{"compound": "hexagonal NaSrCu2P2", "space_group": "P-6m2", "method": "r²SCAN", "theoretical E_g [eV]": 0.00}